Within a mean-field microkinetic model on rev-vdW-DF2 (worse than guessing on published processes), thermal ALD of ZrSi2 on Si-terminated ZrSi2(021) (axes c < a < b) from Zr(N(CH3)2)3Cp, then SiH3Cl (doses: 10 Pa for 2 s then 100 Pa for 10 s, with 5 s purges) (remark: this model missed its lab check; the model has no sink for the precursor's carbon, so any that stays limits growth; no growth of ZrSi2, with solid Si3N4 favoured; that may be false, as this functional puts deposition too far uphill) is found to have a net Si atom uptake per ALD cycle at 200 °C of 0.00 atoms/nm² and a net Zr atom uptake per ALD cycle at 200 °C of 0.00 atoms/nm².

the reaction MoCp2Cl2(g) + H2O2(g) → Mo(s) + 5/3 CpH(g) + 5/3 CO(g) + 1/6 O2(g) + 2 HCl(g) was studied in CCSD(T) with measured sublimation enthalpies, where its enthalpy of reaction at 298 K equals -0.22 eV.

the gas-phase dissociative ionization e⁻ + MoO2H(iPr-amd) → MoO2H⁺ (rearranged) + iPr-amd + 2 e⁻ (iPr-amd: N,N'-diisopropylacetamidinato) was studied in PBE0-D3(BJ)//ωB97X-D3(BJ) (remark: not checked against measurements), where its thermochemical onset at 0 K equals 12.53 eV.

Within r²SCAN, an O atom (bonded to 1 In and 3 Zn; 1.96 Å from the defect) at two interstitial H from a split H2 (charge 0; as one H on metal and a hydroxyl; the metals nearest to either H are Zn at 1.6 Å, Zn at 1.7 Å, Zn at 2.5 Å, Zn at 2.5 Å and In at 2.7 Å) in a-In-Zn-O (cation ratio In:Zn = 1:3) (remark: not checked against measurements; a learned potential made the glass; includes a lasting rearrangement of the glass; with the core hole its sign may differ) is found to have an initial-state chemical shift of the O 1s binding energy from its mean in the defect-free film of 0.21 eV and a defect-induced initial-state shift in the O 1s binding energy of the same atom of 0.53 eV.

A vacant O site complexed with S incorporated on the O sublattice (Va_O–S_O) in alpha-quartz silica (charge -1, spin 1/2, about C1 symmetry, nucleus: O with 2 Si at 1.60 to 1.62 Å, 3.17 Å from the atom with the most spin) was studied in HSE (remark: a lower, rearranged state exists), where its ¹⁷O principal hyperfine coupling constant (smallest in magnitude) equals -18.6 MHz, its ¹⁷O A-tensor eigenvalue of intermediate magnitude equals -18.7 MHz, its ¹⁷O HFC principal value Aii (greatest in magnitude) equals -23.2 MHz and its core contribution to the ¹⁷O Fermi contact term equals 0.66 MHz.

Within HSE06 (relaxed in HSE06), fluorine substituting for oxygen in amorphous InGaZnO₄ (O site with Ga, Zn and In neighbors at 1.82, 2.01 and 2.11 Å in the pristine host, Fermi level at the CBM, relative to ½F₂ and ½O₂) (remark: a learned potential made the glass; not checked against measurements; one site in one model; includes a lasting rearrangement of the glass) is found to have an E_f (q = +1) of -0.66 eV.

Within r²SCAN, heavily doped ZnSe (F-43m) with 3.12% substitution of Zn by Na ([Na] = 6.9×10²⁰ cm⁻³) (neutral dopants arranged periodically, cell fixed to the undoped r2SCAN cell) (remark: not checked against measurements) is found to have a spin–orbit coupling (SOC) contribution to the depth of EF below the valence band top for the pure host with rigid bands at the same hole density of 0.086 eV.

Within r2SCAN with HSE06 band edges, Ta incorporated on the Mg sublattice (Ta_Mg) in MgZn₃Se₄ (P4̄3m) (chemically ordered alloy) is found to have a 0–0 transition energy for electron capture starting from charge state +2 of 1.54 eV, a Franck–Condon shift for electron capture at charge +2 of 0.29 eV, an avg. phonon energy (e⁻ capture at q = +2) of 23 meV, a lower-bound estimate of the Huang–Rhys parameter S for electron trapping in charge state +2 of 12.3, a classical nonradiative multiphonon (NMP) barrier for electron capture in charge state +2 of 1.39 eV and a FWHM at room temperature of the luminescence from electron capture by a centre of charge +2 of 0.30 eV.

Sb on Bi's site in free-standing monolayer BiOCl was studied in dielectric-dependent range-separated hybrid r2SCAN (remark: a charge is only barely stable), where its stable charge state at midgap Fermi level equals 0.00 e, its upper end of the range of stable charges equals 2 e and its lowest stable charge state equals -2 e.

Within rev-vdW-DF2, the elementary step SiFI₃* → SiI₃* + F* at the Co/Si-terminated (110) surface of CoSi₂ (remark: not checked against measurements) is found to have a ΔE_rxn (species adsorbed separately) of -0.89 eV.

SiH3Cl adsorbed on Ni/Si-terminated NiSi(111) precovered with 1.9 (Cp) per nm² (1.54 nm² cell) was studied in r2SCAN+rVV10//rev-vdW-DF2 (remark: the same calculation in rev-vdW-DF2 missed its lab check on clean surfaces; an adsorbed state may be short-lived), where its chemisorption or physisorption energy (negative if bound) equals -0.63 eV.

Within r2SCAN on r2SCAN+rVV10 geometries, intact adsorbed CF3COOH on clean m-ZrO₂(1̄11) (adsorbed at a surface density of 0.75 × 10¹⁴ per cm²) (remark: at best metastable, as a reacted form is lower; a bond of the surface opens) is found to have an adsorption-induced vacuum level shift ΔE_vac (relative to the surface without adsorbate) of 0.47 eV.

Within PBEsol ΔSCF on r2SCAN+rVV10 geometries, a C atom (in C2H6N; bonded to 3 H and N; one of 2 alike) of the adsorbed product of the step Sn(NMe2)4 → Sn(NMe2)3* + NMe2* on bare TiN(100) (coverage 0.86 per nm²) (remark: not checked against measurements; the product may have lower forms; the hole is probably overscreened in this small cell) is found to have a vacuum-referenced C 1s binding-energy shift (using the adsorbate-free surface work function) relative to C bonded to 3 H and N in gaseous Sn(NMe2)4 of -2.02 eV.

Within PBEsol on r2SCAN geometries, the recoil ejection of HfF4 from the surface of rearranged form of fluorinated monoclinic HfO2(-111), with F, then modified (O replaced by 2 F: 4.6 per nm²) (whole-group outward normal kick of HfF₄ (shared ligands counted), surface bonds 2 Hf-F + 2 F-Hf, Hf depth 1.26 Å below the highest atom, 1.31 nm² cell at 0 K) (remark: not checked against measurements) is found to have an unrelaxed removal energy of neutral HfF₄ (all atoms fixed) of 5.39 eV.

Zr incorporated on the Ga sublattice complexed with Ca incorporated on the Ga sublattice (Zr_Ga–Ca_Ga) in beta-gallium oxide (C2/m) (charge 0, on the Ga site with 6 O at 1.94 to 2.07 Å, atom: Zr with 6 O at 1.96 to 2.19 Å, part of the defect) was studied in HSE06 ΔSCF on r2SCAN geometries (remark: such values missed their lab check, which had only other elements), where its Zr 3d BE shift referenced to the zirconium-on-gallium defect with charge +1 equals -0.63 eV.

Within r2SCAN+rVV10 on rev-vdW-DF2 geometries, an ordered monolayer of the carboxylic acid C7HF5O2 (R-COOH → RCOO* + H*, R = pentafluorophenyl, H* on a surface anion) on Al₂O₃(0001) (α phase, clean surface) (molecules packed at 2.04 per nm², 2 to a cell) (remark: not checked against measurements; a surface atom has sunk, which raises the work function, and another form may be as low) is found to have a grafting energy per molecule from the vapour onto the ungrafted surface (favourable when negative) of -3.13 eV.